DFT results

ZrHf3Se8 (P-3m1) (under 2 GPa pressure) was studied in PBE0-1/3, where its calculated bandgap equals 1.8 eV.
In2Cu3ScO6 (P-3m1) was studied in PBEsol, where its volume per atom equals 13 A^3/atom.
Within HSE06, PbGeSi2O8 (Immm) is found to have a calculated direct band gap of 3.392 eV.
Zn2Au2La (I4/mmm) (ε = +1.5% along [001], all other strain components zero) was studied in HSE06, where its density of states N(E) averaged over approximately EF ± 0.2 eV equals 0.490 states/eV per atom.